DFT results

BaNi4Bi12 [#204] by r2SCAN+rVV10 → nearest-neighbour Ni–Bi distance 2.68 Å, nearest-neighbour Ba–Bi distance 3.61 Å
YMo2Fe10 [#71] by DFT (r2SCAN) → magnetic moment 1.78 μB/atom; vs experimental value: YMo2Fe10 (ThMn12 type, I4/mmm): saturation moment per atom 1.31 μB (average per 3d transition metal atom)
Pu3BiH3 [#223] by DFT (r2SCAN) → CIELAB lightness 61, redness (a*) 5, colour coordinate b* -4, C* value in CIELAB color space 6
LaPdPtIn [P-6m2] by DFT (r2SCAN) → calculated energy band gap 0.00 eV
FeSn2(CN)6 [#147] by DFT (r2SCAN) → r2SCAN band gap without spin-orbit coupling 3.78 eV
Ca2EuBi2 [#164] by r2SCAN+rVV10 → mean atomic volume 36.5 A^3/atom
Ni2UO2(PO4)2 [#12] by r2SCAN+U → 3d orbital population per Ni atom (occupied states) 8.2, barycentre of the filled part of the Ni 3d band referenced to the valence band edge Ev -2.60 eV, 6d orbital population per U atom (occupied states) 1.7, barycentre of the filled part of the U 6d band referenced to the valence band edge Ev -4.17 eV, 5f orbital population per U atom (occupied states) 2.4, barycentre of the filled part of the U 5f band referenced to the valence band edge Ev -2.46 eV
Ag3Zn7Ga2 [P2/m] by DFT (r2SCAN) → C_abs/V of a small sphere in water (400–700 nm) 7.3 μm²/μm³, C_abs/V of a small sphere in water (700–1350 nm) 2.0 μm²/μm³
LaCeO2Se [#156] by DFT (r2SCAN) → mean Bader charge on lanthanum atoms 2.02 e, mean Bader charge on cerium atoms 2.01 e, mean Bader charge on oxygen atoms -1.37 e, mean Bader charge on selenium atoms -1.30 e
CsLiMgPo2 [#119] by r2SCAN+rVV10 shifted to the HSE06 gap → long-wavelength index of refraction 2.38, ε_inf 5.68, optical constant n at 589 nm 2.62, long-wavelength Δn 0.004, birefringence at a wavelength of 589 nm 0.020, direct absorption onset at α = 1 μm⁻¹ 2.36 eV
KNpN2 [#12] by DFT (r2SCAN) → density 7.21 g/cm³
Ba3NiSn4 [#59] by DFT (r2SCAN) → 5p orbital population per Sn atom (occupied states) 3.2, occupied Sn 5p band center relative to the Fermi level -2.35 eV